First-principles data

With ωB97M-V//ωB97X-D3(BJ), we obtain for the gas-phase dissociation In(CH2SiMe3)Cl2⁻ → In(CH2SiMe3)Cl⁻ + Cl (remark: not checked against measurements) a dissociation energy at 0 K of 3.39 eV.

With r2SCAN meta-GGA, we obtain for a Ga atom (bonded to 4 O; 3.69 Å from the defect) at an O vacancy (charge +2; the missing O was bonded to 3 Ga; nearest metals Ga at 2.1 Å, Ga at 2.4 Å, Ga at 3.0 Å, Ga at 3.2 Å and Ga at 3.5 Å) in amorphous Ga2O3 (remark: not checked against measurements; a learned potential made the glass; the structure isn't a minimum in HSE06; includes a lasting rearrangement of the glass; without the cell's charged background, about 0.2 eV higher per unit of positive charge; with the core hole its sign may differ) an initial-state Ga 1s binding-energy shift (relative to its element's mean in the defect-free film) of -0.02 eV and an initial-state Ga 1s binding-energy shift (relative to the same atom without the defect) of 0.08 eV.

Calculations on an isolated pair of neutral Mn and Cd atoms (lowest electronic state found) with scalar-relativistic r2SCAN yield a highest occupied orbital energy (0.3 Å apart) of -4.89 eV, a highest occupied orbital energy (0.35 Å apart) of -5.83 eV, a highest occupied orbital energy (0.4 Å apart) of -6.10 eV, a highest occupied orbital energy (0.45 Å apart) of -5.77 eV, a highest occupied orbital energy (0.5 Å apart) of -5.26 eV and a highest occupied orbital energy (0.6 Å apart) of -4.29 eV.

Calculations on the reaction Me-amd* + O* → CH3NC(CH3)NCH2* + OH* on Rh(111) (Me-amd: N,N'-dimethylacetamidinate) with r2SCAN+rVV10//rev-vdW-DF2 (remark: not checked against measurements; the slab's lower magnetic state isn't used) yield a reaction energy (each species adsorbed separately) of -0.17 eV.